{"compound": "4H-silicon carbide", "space_group": "P6_3mc, No. 186", "system": "F interstitial neighboring a substitutional Be impurity at the Si site (F_i–Be_Si), lowest formation energy configuration for each q", "method": "HSE06", "remark": "the pair may not be bound; not checked against measurements", "change in charged-state formation energy at E_F = VBM, q = -3, hydrostatic ΔV/V = -1.5% [meV]": 196, "change in charged-state formation energy at E_F = VBM, q = -3, hydrostatic ΔV/V = +1.5% [meV]": -199, "formation enthalpy change of the defect in charge state -3 with -2% equibiaxial strain in the (001) plane, Fermi energy at the valence-band edge [meV]": 231, "formation enthalpy change of the defect in charge state -3 with +2% equibiaxial strain in the (001) plane, Fermi energy at the valence-band edge [meV]": -789, "strain-induced shift in formation energy for the lowest-energy defect orientation, uniaxial stress along [100], -1% strain, q = -3, E_F = E_VBM [meV]": -117, "strain-induced shift in formation energy for the lowest-energy defect orientation, uniaxial stress along [100], +1% strain, q = -3, E_F = E_VBM [meV]": -226}
{"compound": "C adatom dangling bond above a second-layer C, backed by three Si, near the SiO2/4H-SiC interface on the polar faces", "system": "0.5 Å into the amorphous SiO2 from interface 1, the Si face, (0001), of 4H-SiC against SiO2, total charge 0, reaction: among the atoms of C• + H2O, a step that breaks Si-C and O-H and forms C-H", "method": "LC-ωPBE + transition-state theory with a kT/h prefactor", "remark": "one path at one site in one model; a more direct path may be much lower; not checked against measurements", "log10(k_rev/s⁻¹) with zero-point energy correction at 125 °C": -31.7, "log10(k_rev/s⁻¹) with zero-point energy correction at 400 °C": -13.3}
{"compound": "Ir(CH2CHCH2)(CO)3* → Ir(CH2CHCH2)(CO)2* + CO* on Ir(211) with 7.7 CO/nm² preadsorbed", "system": "lateral cell area: 1.82 nm²", "method": "r2SCAN+rVV10//rev-vdW-DF2", "remark": "the same calculation in rev-vdW-DF2 missed its lab check on clean surfaces' barriers; an adsorbed state may be short-lived; it may split as it lands", "reaction barrier measured from the adsorbed reactant [eV]": 0.05}
{"compound": "otherwise H-covered Ge(110)", "system": "reaction AsH2* + H* → AsH* + H2(g) (elimination from an adsorbed fragment; the group's H leaves with the other site's H) at two bonded surface atoms (Ge-AsH2 and Ge-H), 1.36 nm² cell", "method": "HSE06-D3(BJ)//r2SCAN+rVV10", "remark": "not checked against measurements; the path's product lies well above the lowest", "ΔE to the non-interacting products (reaction energy) [eV]": 1.78, "reaction energy, final state = products on the surface before desorption [eV]": 1.71, "desorption energy of the gaseous product [eV]": 0.07}
{"compound": "Al(CH3)I(ads) → Al(CH3)(ads) + I(ads) on Al/Cu-terminated θ-CuAl2(101)", "method": "RPBE//rev-vdW-DF2", "remark": "this method puts whole depositions too far uphill", "energy change of the surface reaction, each species adsorbed on its own [eV]": -0.19}
{"compound": "reaction Mo(N(CH3)2)4* → Mo(N(CH3)2)3* + N(CH3)2* on Si-terminated tetragonal MoSi2(112)", "method": "harmonic transition-state theory on rev-vdW-DF2", "remark": "this method missed its lab check on barriers; the barrier may be far too high, as the path may not begin at the reactant's lowest pose; no saddle, as the path falls straight to the products; further bonds break past the saddle", "200 °C forward rate constant, log10(k/s⁻¹)": 9.4, "300 °C forward rate constant, log10(k/s⁻¹)": 10.0, "400 °C forward rate constant, log10(k/s⁻¹)": 10.4, "base-10 logarithm of the per-site reverse rate constant in s⁻¹ at 300 °C and unit coverages": -12.8}
{"compound": "reaction Cu(hfac)(cod)(g) + [Al(N(CH3)2)3]2(g) → CuAl(s) + Al(N(CH3)2)2(hfac)(g) + cod(g) + 4 CH3NCH2(g) + 2 H2(g)", "system": "cod: 1,5-cyclooctadiene, hfac: hexafluoroacetylacetonate", "method": "RPBE//rev-vdW-DF2", "remark": "this method missed its lab check, putting depositions too far uphill", "ΔE_elec of reaction [eV]": 3.26, "Gibbs free energy change at 200 °C for gaseous reactants and products each at 1 bar [eV]": -2.12, "Gibbs free energy change at 300 °C for gaseous reactants and products each at 1 bar [eV]": -3.08, "Gibbs free energy change at 400 °C for gaseous reactants and products each at 1 bar [eV]": -4.03}
{"compound": "hexagonal lanthanum oxide", "space_group": "P-3m1, No. 164", "system": "substitutional Sb impurity at the La site (Sb_La), spin state with total moment 1 μB for defect charge -1 and 0 μB for defect charge -2, metastable form of the defect at charge -1", "method": "r2SCAN", "remark": "one charge is never the lowest (negative U); this method missed its lab check", "E(−/2−) - E_VBM [eV]": 2.71, "E_CBM - E(−/2−) [eV]": 1.52}
{"compound": "•Si≡Si3 defect near the HfSiO4/Si(001) interface", "system": "0.6 Å into the Si from interface 1, the upper (001) face of Si against HfSiO4, total charge 0, reaction: Si-H + H2O → Si-OH + H2", "method": "HSE06", "remark": "one path at one site in one model; not checked against measurements", "forward barrier height [eV]": 2.18, "reverse barrier [eV]": 1.51, "ΔE_rxn [eV]": 0.67}
{"compound": "an extra Sn atom in amorphous Si4O5N2", "system": "charge 0, mean over cells", "method": "r2SCAN", "remark": "a learned potential made the glass", "Bader atomic charge of Sn at the migration starting point [e]": 0.93, "total magnetic moment in the initial state of migration [μ_B]": 0.0, "shortest interatomic distance to Sn in the initial state of migration [angstrom]": 2.10, "E_strain of the glass (initial state of migration) [eV]": 3.69}
{"compound": "reaction Ru(C6H6)(chd)* → Ru(cyclo[CCHCHCHCHCH])(chd)* + H* on Al-terminated RuAl(100) precovered with 16.1 H per nm²", "system": "1.61 nm² cell, chd: 1,3-cyclohexadiene", "method": "optB88-vdW//rev-vdW-DF2", "remark": "the same calculation in rev-vdW-DF2 missed its lab check on clean surfaces' barriers; the barrier may be too high, as the path starts above the reactants' lowest state; it binds differently on the clean surface", "ΔE_TS relative to the clean surface (gas-phase reference for both) [eV]": -0.38}
{"compound": "amorphous In-Ga-Zn oxide (In:Ga:Zn = 2:1:1)", "system": "O atom (bonded to 4 In; 3.34 Å from the defect) at an O vacancy (charge 0; the missing O was bonded to 1 In, 2 Ga and 1 Zn; nearest metals Ga at 1.6 Å, Ga at 1.6 Å, In at 2.2 Å, Zn at 2.4 Å and In at 3.7 Å)", "method": "HSE06 on r2SCAN geometries", "remark": "such values missed their lab check; a learned potential made the glass; the sign means little, as η is near 1", "C_Q(¹⁷O) [MHz]": 2.13}
{"compound": "gaseous P(iPr)3⁺", "system": "doublet, cation of: triisopropylphosphine", "method": "ωB97X-D3(BJ)", "central atom–ligand distance d(P–C) [angstrom]": 1.820, "θ_min(C–P–C) [degrees]": 113, "maximum C-P-C angle [degrees]": 115}
{"compound": "bare Pt(111)", "system": "ordered monolayer of the phosphonic acid C11H25O3P (R-PO(OH)2 → RPO3H* + ½ H2, R = undecyl)", "method": "rev-vdW-DF2", "remark": "not checked against measurements; a small difference, which magnifies errors; at one density or more, includes a rearrangement of the surface", "incremental reaction energy per added molecule (4.28 → 5.00 nm⁻², negative if exothermic) [eV]": -1.6}
{"compound": "amorphous gallium zinc oxide with an atomic Ga:Zn ratio of 1:5", "system": "Zn atom (neighbours O at 1.91, 1.95 and 1.99 Å; H at 1.78 Å; nearest metal Zn at 2.88 Å; 1.78 Å from the defect) at an O vacancy holding one H (charge +1; as H on metal; the missing O was bonded to 4 Zn; nearest metals Zn at 1.6 Å, Zn at 2.0 Å, Zn at 2.1 Å, Zn at 2.9 Å and Zn at 3.5 Å)", "method": "HSE06 on r2SCAN geometries", "remark": "such values missed their lab check; a learned potential made the glass", "⁶⁷Zn quadrupolar coupling constant C_Q [MHz]": -16.3, "quadrupolar asymmetry parameter η_Q": 0.78}
{"compound": "GeCl3 + GeH3Cl abstraction channel of the gas-phase GeCl4 + GeH3 reaction", "method": "transition-state theory with Eckart tunneling on r2SCAN-D4//ωB97X-D3(BJ)", "log10 k at 100 °C (high-pressure limit, k in cm³ molecule⁻¹ s⁻¹)": -13.7, "log10 k at 200 °C (high-pressure limit, k in cm³ molecule⁻¹ s⁻¹)": -13.5, "log10 k at 300 °C (high-pressure limit, k in cm³ molecule⁻¹ s⁻¹)": -13.3, "log10 k at 400 °C (high-pressure limit, k in cm³ molecule⁻¹ s⁻¹)": -13.1}
{"compound": "Ti45Si30C25 in the amorphous state", "system": "liquid-quenched", "method": "LDA on PBEsol geometries", "remark": "some light atoms bonded to each other; a learned potential made the glass", "D(E_F) [states/(eV atom)]": 0.53}
{"compound": "one Se atom on free-standing monolayer h-BN with a four-atom hole (one N and its three neighbours) whose 6 rim atoms each carry one H", "method": "rev-vdW-DF2 on r2SCAN+rVV10 geometries", "remark": "barely checked against measurements", "adsorption energy at the most favorable site (isolated-atom reference, positive if exothermic) [eV]": 0.92, "energy relative to an adatom on the pristine sheet, at its deepest site [eV]": -0.25}
{"compound": "hydrogenated a-SiC containing 42 atom % H (Si40C44H60 supercell)", "system": "reaction Si-C + H2S → Si-SH + H-C of one molecule with one Si-C bond, at one 1.89 Å bond picked for a low product, with the attacked Si bonded to 4 C, and the leaving C to 1 H and 3 Si at angles of 84°, 113° and 116° to the bond, in the product", "method": "r2SCAN+rVV10", "remark": "the glass is a bond-switching model", "net Bader charge of the silicon atom under attack [e]": 2.71, "net Bader charge on the departing C [e]": -1.39, "Bader charge of the sulfur from the molecule [e]": -0.63, "Bader charge of the transferred hydrogen [e]": 0.01}
{"compound": "NiO (100) surface, no adsorbates", "system": "etch step COF2(g) → COF (on 1 Ni and 1 O) + F (on 2 Ni), with the surface's Ni-O parted (COF2 breaking its C-F bond), A = 1.38 nm² per surface cell", "method": "r2SCAN+rVV10", "remark": "no Hubbard U", "ΔZPE of reaction (separated reactants → product) [eV]": 0.04}
{"compound": "cyclo[CH(CH3)CH2CH2CH2CH2]* → cyclo[C(CH3)CH2CH2CH2CH2]* + H* on the Sc/Si-terminated ScSi(010) surface (axes c < a < b)", "method": "r2SCAN+rVV10//rev-vdW-DF2", "remark": "the same calculation in rev-vdW-DF2 missed its lab check", "reaction barrier measured from the adsorbed reactant [eV]": 1.21, "E_TS relative to the gas-phase reactant [eV]": 0.49}
{"compound": "amorphous In-Ga-Zn oxide (In:Ga:Zn = 2:1:2)", "system": "Zn atom (with a share of the trapped electrons; neighbours O at 1.91 and 1.97 Å; nearest metal Ga at 2.49 Å; 1.5 Å from the defect) at an O vacancy (charge 0; the missing O was bonded to 2 In, 1 Ga and 1 Zn; nearest metals Zn at 1.5 Å, Ga at 1.6 Å, In at 2.7 Å, In at 2.7 Å and Zn at 3.2 Å)", "method": "r2SCAN ΔSCF", "remark": "not checked against measurements; a learned potential made the glass", "ΔE_B(Zn 2p) with respect to the pristine-film Zn average [eV]": 0.21}
{"compound": "lanthanum and molybdenum co-doped ZrO2, monoclinic P21/c polymorph, 6.25% and 3.12% of cation sites respectively", "system": "fully relaxed Zr29La2MoO64 supercell, one special quasi-random structure", "method": "r2SCAN+rVV10", "average bond length of Mo [angstrom]": 1.934}
{"compound": "TiN (titanium nitride)", "space_group": "Fm-3m, No. 225", "system": "vacancy-mediated migration of Rh, substitutional on the N site, paired with a N vacancy, chemical potentials limited by the elemental phases or spontaneous vacancy formation, competing compounds neglected", "method": "r2SCAN", "remark": "this method missed its lab check; diffusion in real samples may be far faster", "Q with thermal equilibrium vacancies (Ti-rich limit) [eV]": 3.37, "Q with thermal equilibrium vacancies (N-rich limit) [eV]": 5.59}